Simulation summary

## SrCa3O4 in R-3m
HSE06 results
theoretical least direct gap: 5.37 eV
theoretical band gap with spin-orbit coupling: 5.02 eV

## Sr2PbO4-type Cd2SnO4
HSE06 results
theoretical least direct gap: 2.14 eV
theoretical band gap with spin-orbit coupling: 2.09 eV